Computed values

When P substituting for Se (next to 1 Ba, 3 Sn and 2 Sr) in BaSrSn2Se4 in P2/m (1 in 16) is calculated with AM05 (remark: doubtful: it includes the strain energy of another functional's geometry), the substitutional energy is 1.97 eV.
We ran HSE06 hybrid DFT on a Fe-for-Ru substitution (Fe$_{\mathrm{Ru}}$) in MgLa$_{4}$Ru in F$\bar{4}$3m (1-in-4 replacement) (remark: doubtful: it includes the strain energy of another functional's geometry) and found that its substitutional energy is 2.99 eV.
When Hg substituting for Ga in CaZn3Ga in I4mm (1 in 5) is calculated with HSE06 hybrid DFT (remark: doubtful: it includes the strain energy of another functional's geometry), the substitutional energy is 0.23 eV.
We ran HSE06 hybrid DFT on a W-for-Cr substitution (W$_{\mathrm{Cr}}$) in K$_{2}$Cr$_{2}$O$_{7}$ in C2/c (1-in-8 replacement) and found that its substitutional energy is -2.46 eV.